monoclinic zirconium dioxide, C–Sr complex (CO–SrZr) by PBE0 (remark: the host may rearrange around C_O(+4)) -> binding energy E_b (positive means attraction) for C_O⁴⁺ + Sr_Zr²⁻ → (C_O–Sr_Zr)²⁺ 2.30 eV
c-silicon, Te–C complex (Te_Si–C_i) by HSE (remark: the host may rearrange around Te_Si–C_i(+1)) -> binding energy E_b (positive means attraction) for E_F at midgap 1.07 eV